Computed values

r2SCAN+U gives NiSnF6 (space group R-3) (at 600 K) a 50% thermal conductivity accumulation frequency at 100 nm grain size of 69 cm⁻¹ and a 90% thermal conductivity accumulation frequency at 100 nm grain size of 168 cm⁻¹. r²SCAN gives monoclinic Ho2Te4O11 (space group C2/c) a square root of the per-axis mean-square displacement (MSD) of Ho at 0 K of 0.032 Å, a square root of the per-axis mean-square displacement (MSD) of Te at 0 K of 0.034 Å and a square root of the per-axis mean-square displacement (MSD) of O at 0 K of 0.060 Å.